Pd6Fe2V(001) surface (Fmmm), 11.5 Å film | PBEsol (remark: doubtful) | surface energy per unit area 2.03 J/m^2
Cd2MgSTe2 (P3m1), In_Cd (next to 3 S and 1 Te), 1 in 8 | LDA (remark: doubtful) | total spin magnetic moment of the cell 0.000 μ_B | max. atomic spin moment ms 0.000 μ_B
ordered PbSe0.25Te0.75 (Cmmm) | MS2 | computed bandgap 0.53 eV
LaSeF (P63/mmc), (11-20) surface, 4.2 Å film | HSE06 | ionization energy 6.46 eV
InAgCa2(001) surface (Pmma), 10.5 Å film | HSE06 (remark: doubtful: it includes the strain energy of another functional's geometry) | surface energy per unit area 0.69 J/m^2
HfNb2Cr2N5 (R3m) | r²SCAN | unit cell dimension a 3.073 angstrom | lattice parameter c 37.50 angstrom
In6CPN (P-1) | r²SCAN | computed bandgap 0.00 eV
MoCS(010) surface (Cmc21), 15.1 Å film | PBEsol | surface energy per unit area 1.11 J/m^2
Zn4Cu2Mg (I4/mmm), neutral V_Zn, 28-atom cell | HSEsol | D(E) averaged from about 0.4 eV below to about 0.4 eV above EF 0.241 states/eV per atom
Hf5Ga (Cmmm), (010) surface, 13.1 Å film | LDA | D(E) averaged from about 0.2 eV below to about 0.2 eV above EF 1.484 states/eV per atom
Bi2Sb2STe5 (P2/m), 2D form, 2 layers | TASK | electron affinity (EA) 3.96 eV
In3Ag2RhLa3 (P-62m) | HSE06 | D(E) averaged from about 0.2 eV below to about 0.2 eV above EF 0.803 states/eV per atom
Ta3In2Se6 (C2), neutral In-on-Ta antisite (site 2 of 2), 33-atom cell, from the pure elements | HSE06 (remark: doubtful: it includes the strain energy of another functional's geometry) | formation energy 3.06 eV
BiAuNa2 (Cmcm), Se_Bi, 1 in 8 | HSE06 | computed largest gap near EF 0.548 eV | computed occupied-unoccupied gap 0.000 eV
ZnTi2Ge3 (Amm2) | PBEsol | D(E) averaged from about 0.2 eV below to about 0.2 eV above EF 0.505 states/eV per atom
Al4Pd3Y2Mg (P-4m2), neutral Kr_i, 30-atom cell, from the pure elements | PET-OMat-S (machine-learned potential) | formation energy 3.38 eV